First-principles data

Compound	Symmetry	Case	Method	Remark	Result
(2-1-12)-oriented trigonal TiLaSbO6 surface	No. 149	O-terminated, with 2 O beneath, from the bulk band edges	hybrid DFT (HSE06)	-	ionisation energy 8.4 eV
Sr3CaHf4O12	Pm	Eu on Ca's site	r2SCAN with HSE06 band edges	Its formation energy is below zero at every Fermi level, so either the crystal takes up this defect in bulk, or a competing phase that would limit it isn't listed	PL FWHM (300 K, hole capture, initial charge 0) 0.57 eV
molybdite (molybdenum trioxide)	-	-	r2SCAN+rVV10 with HSE06 band edges	-	p-type pinning energy E_pin(p) − E_VBM 1.20 eV
3C-silicon carbide	-	point defect B_C, at the allowed chemical potentials that minimize its formation energy	r2SCAN with HSE06 band edges	further charges may be stable	formation energy at the VBM for charge state 0 2.20 eV; formation energy at the VBM for charge state -1 2.99 eV
orthorhombic BaB2Se6	No. 64	point defect Cl_Se, 16g (0.21, 0.19, 0.59)	DD-RSH-CAM	-	(+/0) CTL above the VBM 1.30 eV; donor ionization energy (+/0) 1.92 eV; acceptor ionization energy (0/−) 1.34 eV; (0/−) CTL below the CBM 1.88 eV
(001)-oriented tetragonal Ga5RhU surface	No. 123	terminated by a half layer of Rh, with 2 Ga beneath	DFT (r2SCAN)	-	γ_surf 1.5 J m-2
(0001)-oriented rhombohedral Al3PtHf2 surface	No. 166	Hf-terminated, with Pt beneath	DFT (r2SCAN)	-	vacuum work function 3.8 eV
witherite (BaCO3)	Pnma	self-trapped hole	DFT (r2SCAN)	-	energy gain upon self-trapping 0.82 eV; trap level above the valence band edge 1.88 eV; structural distortion energy ΔE_dist 1.06 eV; hopping activation energy Ea 0.24 eV